First-principles data

- amorphous InGaZnO4 (cooled at 3 K/ps), In atom (bonded to 5 O at 2.07 to 2.34 Å), defect-free, quenched sample 4: LAK on r2SCAN geometries (remark: such values missed their lab check, which had only other elements; a learned potential made the glass) ¹¹⁵In quadrupolar coupling constant C_Q 242 MHz
- α-cristobalite SiO2(101) surface with 4.9 single silanols/nm², etch step (*O)2SiCl2 + HF(g) → (*O)SiCl2F + *OH (HF breaking the Si-O back bond; once the site has reacted with 1 HCl), cell area 1.63 nm²: HSE06-D3(BJ)//r2SCAN+rVV10 with a ωB97M-V cluster correction (remark: not checked against measurements) adsorption energy ΔE_ads of the unreacted species (more negative = more strongly bound) -0.60 eV, reaction energy from separated reactants to product 0.01 eV